With PBEsol, we obtain for CaF2-type NiSi2 (r2SCAN lattice parameters and atomic positions) a product ρλ of resistivity and mean free path (constant mean free path) of 12.9 ×10⁻¹⁶ Ω m².
With r2SCAN, we obtain for In2RhLi in No. 225 (r2SCAN lattice parameters and atomic positions) a product ρλ of resistivity and mean free path (constant mean free path) of 9.47 ×10⁻¹⁶ Ω m².
Calculations on Ta4N5 in No. 87 (r2SCAN lattice parameters and atomic positions) with r2SCAN + SOC yield a product ρλ of resistivity and mean free path (constant mean free path, along a) of 38.4 ×10⁻¹⁶ Ω m², a product ρλ of resistivity and mean free path (constant mean free path, along c) of 7.16 ×10⁻¹⁶ Ω m² and a product ρλ of resistivity and mean free path (constant mean free path, from the conductivity's mean over directions) of 15.7 ×10⁻¹⁶ Ω m².
With PBEsol, we obtain for PtTe in No. 166 (r2SCAN lattice parameters and atomic positions) (remark: without dispersion, so weakly bound layers or chains may lie too far apart) a product ρλ of resistivity and mean free path (constant mean free path, along a) of 10.3 ×10⁻¹⁶ Ω m², a product ρλ of resistivity and mean free path (constant mean free path, along c) of 18.2 ×10⁻¹⁶ Ω m² and a product ρλ of resistivity and mean free path (constant mean free path, from the conductivity's mean over directions) of 12.1 ×10⁻¹⁶ Ω m².
With LAK, we obtain for Ir3LuB2 in No. 191 (remark: not checked against measurements; the lattice has imaginary phonons at 295 K in one or more functionals) a product ρλ of resistivity and mean free path (constant mean free path, along a) of 24.7 ×10⁻¹⁶ Ω m², a product ρλ of resistivity and mean free path (constant mean free path, along c) of 9.94 ×10⁻¹⁶ Ω m² and a product ρλ of resistivity and mean free path (constant mean free path, averaged over directions) of 16.5 ×10⁻¹⁶ Ω m².
Calculations on NbIr3 in Pm-3m (r2SCAN structure) with r2SCAN + SOC yield a product ρλ of resistivity and mean free path (constant mean free path) of 13.3 ×10⁻¹⁶ Ω m².
With HSE06, we obtain for Mo5As4 in No. 87 (r2SCAN lattice parameters and atomic positions) a product ρλ of resistivity and mean free path (constant mean free path, along a) of 41.7 ×10⁻¹⁶ Ω m², a product ρλ of resistivity and mean free path (constant mean free path, along c) of 9.48 ×10⁻¹⁶ Ω m² and a product ρλ of resistivity and mean free path (constant mean free path, from the conductivity's mean over directions) of 19.6 ×10⁻¹⁶ Ω m².
Calculations on Heusler Rh2CuSn in Fm-3m (r2SCAN structure) with HSE06 yield a product ρλ of resistivity and mean free path (constant mean free path) of 13.1 ×10⁻¹⁶ Ω m².
Calculations on Nb3PbS6 in No. 193 (r2SCAN lattice parameters and atomic positions) with LAK yield a product ρλ of resistivity and mean free path (constant mean free path, along a) of 26.7 ×10⁻¹⁶ Ω m², a product ρλ of resistivity and mean free path (constant mean free path, along c) of 612 ×10⁻¹⁶ Ω m² and a product ρλ of resistivity and mean free path (constant mean free path, from the conductivity's mean over directions) of 39.1 ×10⁻¹⁶ Ω m².
With r2SCAN + SOC, we obtain for Rh2KAs2 in No. 139 (r2SCAN lattice parameters and atomic positions) a product ρλ of resistivity and mean free path (constant mean free path, along a) of 17.6 ×10⁻¹⁶ Ω m², a product ρλ of resistivity and mean free path (constant mean free path, along c) of 162 ×10⁻¹⁶ Ω m² and a product ρλ of resistivity and mean free path (constant mean free path, from the conductivity's mean over directions) of 25.1 ×10⁻¹⁶ Ω m².
Calculations on β-PbLi (r2SCAN lattice parameters and atomic positions) with HSE06 (remark: the lattice has imaginary phonons at 295 K in one or more functionals) yield a product ρλ of resistivity and mean free path (constant mean free path) of 8.39 ×10⁻¹⁶ Ω m².
With HSE06, we obtain for Nb4CoP in P4/mcc (r2SCAN structure) a product ρλ of resistivity and mean free path (constant mean free path, along a) of 39.7 ×10⁻¹⁶ Ω m², a product ρλ of resistivity and mean free path (constant mean free path, along c) of 30.1 ×10⁻¹⁶ Ω m² and a product ρλ of resistivity and mean free path (constant mean free path, from the conductivity's mean over directions) of 35.9 ×10⁻¹⁶ Ω m².